DFT results

* CaScHf2N4 (Imma), (110) surface, 11.4 Å film: DFT (PBEsol) DOS within ~0.2 eV of E$_{F}$ 0.121 states/eV per atom
* C3 Nb2 Zr2 (No. 166): HSE06 hybrid DFT DOS within ~0.2 eV of E$_{F}$ 0.314 states/eV per atom
* Pd7 Pt2(11$\bar{2}$0) slab (No. 162), t$_{film}$ = 9.5 Å: DFT (PBEsol) DOS within ~0.2 eV of E$_{F}$ 1.974 states/eV per atom
* NbCuAl (I4mm), (100) surface, 8.6 Å film: HISS DOS within ~0.2 eV of E$_{F}$ 0.195 states/eV per atom
* Mo1 Nb1 W4(11$\bar{2}$0) slab (No. 156), t$_{film}$ = 4.5 Å: DFT (PBEsol) DOS within ~0.2 eV of E$_{F}$ 1.144 states/eV per atom
* In1 Mg2 Y3(11$\bar{2}$0) slab (No. 164), t$_{film}$ = 10.6 Å: DFT (PBEsol) DOS within ~0.2 eV of E$_{F}$ 1.146 states/eV per atom
* Ag1 Ba2 Si1(11$\bar{2}$0) slab (No. 160), t$_{film}$ = 4.6 Å: DFT-LDA (remark: doubtful) DOS within ~0.2 eV of E$_{F}$ 0.538 states/eV per atom
* Ag1 Al1 Hf1 Pd1(110) slab (No. 216), t$_{film}$ = 13.6 Å: HSE06 hybrid DFT DOS within ~0.2 eV of E$_{F}$ 0.422 states/eV per atom
* Ti2Ta4Nb (P-1), (010) surface, 6.1 Å film: r2SCAN meta-GGA DOS within ~0.2 eV of E$_{F}$ 1.210 states/eV per atom
* B3 W2(100) slab (No. 44), t$_{film}$ = 4.5 Å: r2SCAN+SOC DOS within ~0.2 eV of E$_{F}$ 0.388 states/eV per atom
* Ge2 Sn1 (No. 141): HSE06 hybrid DFT DOS within ~0.2 eV of E$_{F}$ 0.014 states/eV per atom
* SrCa2Ir (Cmcm), (001) surface, 9.2 Å film: r2SCAN meta-GGA DOS within ~0.2 eV of E$_{F}$ 0.438 states/eV per atom
* Rh2 V1(100) slab (No. 62), t$_{film}$ = 10.3 Å: HSE06 hybrid DFT DOS within ~0.2 eV of E$_{F}$ 0.558 states/eV per atom
* Cr1 Hf1 N1(100) slab (No. 129), t$_{film}$ = 6.2 Å: r2SCAN meta-GGA (remark: doubtful) DOS within ~0.2 eV of E$_{F}$ 0.349 states/eV per atom, spin polarisation near the Fermi level -7.43 %, highest spin moment of any atom 2.962 μ_B
* Nb2Au3 (I4/mmm), (110) surface, 8.1 Å film: r2SCAN meta-GGA DOS within ~0.2 eV of E$_{F}$ 0.862 states/eV per atom
* Ru4NiSi5 (C2/m), (100) surface, 5.9 Å film: HSE06 hybrid DFT DOS within ~0.2 eV of E$_{F}$ 0.414 states/eV per atom
* Hf3ZrPd2 (P4mm), (110) surface, 9.3 Å film: DFT (PBEsol) DOS within ~0.2 eV of E$_{F}$ 0.946 states/eV per atom
* Ba3Pd2Zn4 (C2/m): MVS DOS within ~0.2 eV of E$_{F}$ 0.636 states/eV per atom
* Co1 Ni5 (No. 123): BLYP DOS within ~0.2 eV of E$_{F}$ 1.344 states/eV per atom, spin polarisation near the Fermi level -76.45 %, highest spin moment of any atom 1.678 μ_B
* Ni5 Ta1(100) slab (No. 12), t$_{film}$ = 7.6 Å: DFT (PBEsol) DOS within ~0.2 eV of E$_{F}$ 1.212 states/eV per atom
* Pt2CuAl (I4/mmm): DFT-LDA DOS within ~0.2 eV of E$_{F}$ 0.235 states/eV per atom, mean Fermi speed 9.680 10⁵ m/s
* Ag5 Au6 Ge1(001) slab (No. 71), t$_{film}$ = 18.3 Å: r2SCAN meta-GGA DOS within ~0.2 eV of E$_{F}$ 0.287 states/eV per atom
* Mg3ZnIn2 (P4/mmm), (110) surface, 6.7 Å film: WC DOS within ~0.2 eV of E$_{F}$ 0.390 states/eV per atom
* B1 Hf2 N1 (No. 63): DFT (PBEsol) DOS within ~0.2 eV of E$_{F}$ 0.272 states/eV per atom
* Al1 Y8(110) slab (No. 139), t$_{film}$ = 7.4 Å: DFT (PBEsol) DOS within ~0.2 eV of E$_{F}$ 1.790 states/eV per atom
* Pd2Te3 (R-3m), (11-20) surface, 6.0 Å film: HSE06 hybrid DFT DOS within ~0.2 eV of E$_{F}$ 0.417 states/eV per atom
* Rh2 Y2 Zn1(010) slab (No. 71), t$_{film}$ = 8.7 Å: HSE06 hybrid DFT DOS within ~0.2 eV of E$_{F}$ 0.352 states/eV per atom
* Ta2Pd3 (I4/mmm), (110) surface, 7.9 Å film: HSE06 hybrid DFT DOS within ~0.2 eV of E$_{F}$ 0.586 states/eV per atom
* CaCo2B2N (I4/mmm): PBEsol+SOC DOS within ~0.2 eV of E$_{F}$ 0.664 states/eV per atom, highest spin moment of any atom 0.235 μ_B, largest orbital moment magnitude on any atom 0.017 μ_B
* Pd8AuSn2 (Immm), (010) surface, 10.8 Å film: HSE06 hybrid DFT DOS within ~0.2 eV of E$_{F}$ 0.302 states/eV per atom
* Ru1 Ti3 Zn2 (No. 123): HSE06 hybrid DFT DOS within ~0.2 eV of E$_{F}$ 0.257 states/eV per atom
* Mo4 Ta1 W4, (100)-oriented slab, film thickness ~10 Å, plane indexed on the ordered lattice: BEEF-vdW DOS within ~0.2 eV of E$_{F}$ 0.871 states/eV per atom